DFT results

Task: estimate the r²SCAN result for the FePt$_2$ (103) surface in I4/mmm, #139.
Answer: workfunction 5.15 eV

Q: What does r²SCAN give for the CaIr$_2$SiAs (100) surface in P4/nmm, #129?
A: The workfunction is 4.09 eV.